1. amorphous (Ta2O5)0.471(BaO)0.529: r2SCAN+rVV10 (remark: a learned potential made the glass) Cahill-Pohl minimum thermal conductivity at 300 K 0.62 W/(m K), Cahill-Pohl minimum thermal conductivity at high temperature 0.65 W/(m K), longitudinal speed of sound 3.64 km/s, transverse speed of sound 1.88 km/s
2. amorphous Ge12Sb11Te72Se5: r2SCAN+rVV10 (remark: a learned potential made the glass; its conductivities tend to be high) Cahill-Pohl minimum thermal conductivity at 300 K 0.24 W/(m K), Cahill-Pohl minimum thermal conductivity at high temperature 0.24 W/(m K), longitudinal speed of sound 2.20 km/s, transverse speed of sound 1.20 km/s
3. amorphous Si22C67H11 (at.%, 2.117 g/cc): r2SCAN+rVV10 (remark: a learned potential made the glass) Cahill-Pohl minimum thermal conductivity at 300 K 1.5 W/(m K), Cahill-Pohl minimum thermal conductivity at high temperature 2.2 W/(m K), longitudinal speed of sound 9.22 km/s, transverse speed of sound 5.38 km/s
4. amorphous (TiO2)0.639(La2O3)0.136(Al2O3)0.122(Nb2O5)0.102: r2SCAN+rVV10 (remark: a learned potential made the glass) Cahill-Pohl minimum thermal conductivity at 300 K 1.0 W/(m K), Cahill-Pohl minimum thermal conductivity at high temperature 1.2 W/(m K), longitudinal speed of sound 5.65 km/s, transverse speed of sound 2.95 km/s
5. amorphous Si37Al33La30 oxide: r2SCAN+rVV10 (remark: a learned potential made the glass) Cahill-Pohl minimum thermal conductivity at 300 K 0.94 W/(m K), Cahill-Pohl minimum thermal conductivity at high temperature 1.1 W/(m K), longitudinal speed of sound 5.26 km/s, transverse speed of sound 2.82 km/s
6. amorphous Ta38Ga26Ti22Si14 oxide: r2SCAN+rVV10 (remark: a learned potential made the glass) Cahill-Pohl minimum thermal conductivity at 300 K 0.87 W/(m K), Cahill-Pohl minimum thermal conductivity at high temperature 0.96 W/(m K), longitudinal speed of sound 4.66 km/s, transverse speed of sound 2.51 km/s
7. amorphous Ge20Si22Te58: r2SCAN+rVV10 (remark: a learned potential made the glass; its conductivities tend to be high) Cahill-Pohl minimum thermal conductivity at 300 K 0.27 W/(m K), Cahill-Pohl minimum thermal conductivity at high temperature 0.28 W/(m K), longitudinal speed of sound 2.43 km/s, transverse speed of sound 1.35 km/s
8. amorphous Ge20Te45S35: r2SCAN+rVV10 (remark: a learned potential made the glass; the alloy has partly unmixed; its conductivities tend to be high) Cahill-Pohl minimum thermal conductivity at 300 K 0.27 W/(m K), Cahill-Pohl minimum thermal conductivity at high temperature 0.28 W/(m K), longitudinal speed of sound 2.35 km/s, transverse speed of sound 1.32 km/s
9. amorphous Ga15Sb13Te72: r2SCAN+rVV10 (remark: a learned potential made the glass; its conductivities tend to be high) Cahill-Pohl minimum thermal conductivity at 300 K 0.24 W/(m K), Cahill-Pohl minimum thermal conductivity at high temperature 0.25 W/(m K), longitudinal speed of sound 2.27 km/s, transverse speed of sound 1.21 km/s
10. amorphous Si54C46 (at.%, 2.253 g/cc): r2SCAN+rVV10 (remark: a learned potential made the glass) Cahill-Pohl minimum thermal conductivity at 300 K 1.3 W/(m K), Cahill-Pohl minimum thermal conductivity at high temperature 1.8 W/(m K), longitudinal speed of sound 8.65 km/s, transverse speed of sound 5.55 km/s
11. amorphous (Al2O3)0.549(Y2O3)0.221(SrO)0.23: r2SCAN+rVV10 (remark: a learned potential made the glass) Cahill-Pohl minimum thermal conductivity at 300 K 1.1 W/(m K), Cahill-Pohl minimum thermal conductivity at high temperature 1.3 W/(m K), longitudinal speed of sound 6.11 km/s, transverse speed of sound 3.31 km/s
12. amorphous Ti65Hf25Y10 oxide: r2SCAN+rVV10 (remark: a learned potential made the glass) Cahill-Pohl minimum thermal conductivity at 300 K 1.1 W/(m K), Cahill-Pohl minimum thermal conductivity at high temperature 1.2 W/(m K), longitudinal speed of sound 5.60 km/s, transverse speed of sound 2.95 km/s
13. amorphous (HfO2)0.655(Y2O3)0.145(Al2O3)0.067(TiO2)0.133: r2SCAN+rVV10 (remark: a learned potential made the glass) Cahill-Pohl minimum thermal conductivity at 300 K 0.98 W/(m K), Cahill-Pohl minimum thermal conductivity at high temperature 1.1 W/(m K), longitudinal speed of sound 5.24 km/s, transverse speed of sound 2.72 km/s
14. amorphous Zr0.8Mg0.12Sr0.08O1.643N0.105: r2SCAN+rVV10 (remark: a learned potential made the glass) Cahill-Pohl minimum thermal conductivity at 300 K 1.1 W/(m K), Cahill-Pohl minimum thermal conductivity at high temperature 1.2 W/(m K), longitudinal speed of sound 5.96 km/s, transverse speed of sound 3.07 km/s
15. amorphous Ge38As21Se41: r2SCAN+rVV10 (remark: a learned potential made the glass; its conductivities tend to be high) Cahill-Pohl minimum thermal conductivity at 300 K 0.38 W/(m K), Cahill-Pohl minimum thermal conductivity at high temperature 0.39 W/(m K), longitudinal speed of sound 2.88 km/s, transverse speed of sound 1.64 km/s
16. amorphous Ge37Se63: r2SCAN+rVV10 (remark: a learned potential made the glass; its conductivities tend to be high) Cahill-Pohl minimum thermal conductivity at 300 K 0.29 W/(m K), Cahill-Pohl minimum thermal conductivity at high temperature 0.29 W/(m K), longitudinal speed of sound 2.40 km/s, transverse speed of sound 1.31 km/s
17. amorphous Al63Hf15Zr15Y7 oxynitride with 40% N: r2SCAN+rVV10 (remark: a learned potential made the glass) Cahill-Pohl minimum thermal conductivity at 300 K 1.2 W/(m K), Cahill-Pohl minimum thermal conductivity at high temperature 1.4 W/(m K), longitudinal speed of sound 6.42 km/s, transverse speed of sound 3.47 km/s
18. amorphous (SnO2)0.691(GeO2)0.186(ZnO)0.093(Al2O3)0.031: r2SCAN+rVV10 (remark: a learned potential made the glass) Cahill-Pohl minimum thermal conductivity at 300 K 0.99 W/(m K), Cahill-Pohl minimum thermal conductivity at high temperature 1.1 W/(m K), longitudinal speed of sound 5.26 km/s, transverse speed of sound 2.74 km/s
19. amorphous Si93O7 at 2.376 g/cm³: r2SCAN+rVV10 (remark: a learned potential made the glass) Cahill-Pohl minimum thermal conductivity at 300 K 1.1 W/(m K), Cahill-Pohl minimum thermal conductivity at high temperature 1.3 W/(m K), longitudinal speed of sound 7.62 km/s, transverse speed of sound 4.39 km/s
20. amorphous Ge17Sb48Te35: r2SCAN+rVV10 (remark: a learned potential made the glass; its conductivities tend to be high) Cahill-Pohl minimum thermal conductivity at 300 K 0.28 W/(m K), Cahill-Pohl minimum thermal conductivity at high temperature 0.28 W/(m K), longitudinal speed of sound 2.46 km/s, transverse speed of sound 1.34 km/s
21. amorphous As5Te50S45: r2SCAN+rVV10 (remark: a learned potential made the glass; its conductivities tend to be high) Cahill-Pohl minimum thermal conductivity at 300 K 0.25 W/(m K), Cahill-Pohl minimum thermal conductivity at high temperature 0.25 W/(m K), longitudinal speed of sound 2.20 km/s, transverse speed of sound 1.17 km/s
22. amorphous Al75Mg25 oxynitride with 10% N: r2SCAN+rVV10 (remark: a learned potential made the glass) Cahill-Pohl minimum thermal conductivity at 300 K 1.4 W/(m K), Cahill-Pohl minimum thermal conductivity at high temperature 1.9 W/(m K), longitudinal speed of sound 7.88 km/s, transverse speed of sound 4.36 km/s
23. amorphous Si68N24O8 (2.502 g/cc): r2SCAN+rVV10 (remark: a learned potential made the glass) Cahill-Pohl minimum thermal conductivity at 300 K 1.2 W/(m K), Cahill-Pohl minimum thermal conductivity at high temperature 1.6 W/(m K), longitudinal speed of sound 8.11 km/s, transverse speed of sound 4.78 km/s
24. amorphous (HfO2)0.59(TiO2)0.31(SiO2)0.1: r2SCAN+rVV10 (remark: a learned potential made the glass) Cahill-Pohl minimum thermal conductivity at 300 K 0.97 W/(m K), Cahill-Pohl minimum thermal conductivity at high temperature 1.1 W/(m K), longitudinal speed of sound 5.12 km/s, transverse speed of sound 2.62 km/s